Computed values

At the PBE+D3(BJ) level, the (111) surface of α-Sn (space group Fd-3m) (15.1 Å film, hydrogen-capped) (remark: doubtful) shows an average DOS within approximately ±0.2 eV of the Fermi level of 0.022 states/eV per atom.
At the GGA-PBEsol level, chromium(III) tantalate (010) (space group Cmmm) (13.1 Å film) shows an average DOS within approximately ±0.2 eV of the Fermi level of 0.140 states/eV per atom, a spin polarisation near the Fermi level of 99.83 % and a highest spin moment of any atom of 2.786 Bohr magnetons.
At the GGA-PBEsol level, B2 cobalt monosilicide shows an average DOS within approximately ±0.2 eV of the Fermi level of 0.893 states/eV per atom, a spin polarisation near the Fermi level of -53.35 % and a highest spin moment of any atom of 0.473 Bohr magnetons.
According to GGA-PBE, a slab cut parallel to the (0001) plane of metallic silver (about 10 Å thick, with Al for the outermost Ag) has an average DOS within approximately ±0.2 eV of the Fermi level of 0.362 states/eV per atom.
At the GGA-PBEsol level, the (010) surface of HfTaSi (space group Amm2) (7.1 Å film) shows an average DOS within approximately ±0.2 eV of the Fermi level of 0.853 states/eV per atom.
At the GGA-PBEsol level, Ta2TiC3 (10-10) (space group P-3m1) (8.1 Å film) shows an average DOS within approximately ±0.2 eV of the Fermi level of 0.380 states/eV per atom.
According to GGA-PBEsol, the (010) surface of Ni2GeSi (space group P21/m) (10.1 Å film) has an average DOS within approximately ±0.2 eV of the Fermi level of 0.395 states/eV per atom.
At the r2SCAN meta-GGA level, the (100) surface of TiNbO4 (space group Cmmm) (6.6 Å film) shows an average DOS within approximately ±0.2 eV of the Fermi level of 0.406 states/eV per atom.
At the DFT-LDA level, MnAuZn2 (110) (space group P4/mmm) (3.9 Å film) shows an average DOS within approximately ±0.2 eV of the Fermi level of 0.648 states/eV per atom, a spin polarisation near the Fermi level of -55.39 % and a highest spin moment of any atom of 3.675 Bohr magnetons.
At the GGA-PBEsol level, YGa3 (0001) (space group P63/mmc) (4.5 Å film) (remark: doubtful) shows an average DOS within approximately ±0.2 eV of the Fermi level of 0.367 states/eV per atom.
At the rev-vdW-DF2 level, GeSi2C2Sn (100) (space group Imm2) (9.3 Å film) shows an average DOS within approximately ±0.2 eV of the Fermi level of 0.239 states/eV per atom.
At the GGA-PBE level, CoAuAs2S2 (100) (space group P21) (11.8 Å film) shows an average DOS within approximately ±0.2 eV of the Fermi level of 0.489 states/eV per atom.